Simulation summary

With HSE03, we obtain for CNTa₂ (space group P3m1) an electronic DOS in a window of about ±0.2 eV centered on the Fermi energy of 0.479 states/eV per atom and an avg. Fermi velocity v_F of 4.188 10⁵ m/s.

With LDA, we obtain for CoLaP (space group I4₁md) (keeping the LaRhP lattice) a computed bandgap of 0.00 eV.

With PET-MAD-S 1.6 (machine-learned potential), we obtain for Cd₃SnZn₂ (space group P4/mmm) a mean atomic volume of 20.1 A^3/atom.

With HSE03, we obtain for AgCaGeSi₂ (space group I4mm) a computed bandgap of 0.00 eV.

Calculations on RbInPH (space group P63mc) with r2SCAN+D3(BJ) (remark: doubtful: it includes the strain energy of another functional's geometry) yield a heat of formation of -0.43 eV per atom.

With r²SCAN, we obtain for B₂Ba₂CaSSe₅ (space group P1) a heat of formation of -1.41 eV per atom.

Calculations on ordered Hg₀.₄Cd₀.₆S₀.₈Se₀.₂ (space group R3m) with PBEsol yield a lowest zone-center optical phonon frequency (negative if imaginary) of 20.71 1/cm.

With rev-vdW-DF2, we obtain for h-BN (space group P6₃/mmc) (remark: doubtful: two programs disagree under rev-vdW-DF2) a κ_l,avg (300 K) of 219.5 W/(m·K), a lattice thermal conductivity κ_⊥ (normal to c) at 300 K of 326.2 W/(m·K) and a mean κ_lat of the monoisotopic crystal at T = 300 K of 270.4 W/(m·K). In experiments on it, the thermal conductivity is 0.2 W/(cm K) (hexagonal, ceramic, 293 K, hot-pressed) and the thermal conductivity is 400 W/(m K) (hexagonal, in the basal plane).